Simulation summary

| Formula | Space group | System | Theory | Result |
|---|---|---|---|---|
| AuAl₅Te₈ | #111 | neutral tellurium-site vacancy (V_Te), Wyckoff 4n, x = 0.27, y = 0.27, z = 0.88, tellurium-rich growth | r²SCAN+rVV10 | defect formation energy 1.35 eV |
| AlN | - | scandium–zirconium complex (Sc_Al–Zr_Al) | PBE0 | charge-state transition level (+/0) referenced to the VBM 4.72 eV; charge-state transition level (0/−) referenced to the VBM 5.20 eV |